Computed values

single Ca atom on freestanding 1H-WSe2 monolayer with two adjacent Se vacancies in the top Se layer, at the first-order saddle point of the penetration path | r2SCAN+rVV10 | deformation energy of the sheet 6.66 eV
one N atom on suspended single-layer 1H-MoS2 with one upper-face S replaced by O, at the maximum of the minimum-energy path through the sheet | r2SCAN+rVV10 | sheet deformation energy 2.28 eV | total spin moment Ms 1 μB